Calculated properties

(101) surface of α-cristobalite SiO2 with 4.9 Q³ silanols/nm², band of the skeletal bend at C bonded to three C and Ru (the 3rd highest in wavenumber of 4 such; 2 modes per cell) at the reacting site after the step O-H* + Ru(EtCp)(dmpd) → O-Ru(dmpd)* + EtCpH (dmpd = 2,4-dimethylpentadienyl), computational cell 1.6 nm² in area by r2SCAN+rVV10 (remark: such values missed their lab check in r2SCAN+rVV10; the product may have lower forms) → harmonic wavenumber of the band's lowest mode 538 cm-1, harmonic wavenumber of the band's highest mode 560 cm-1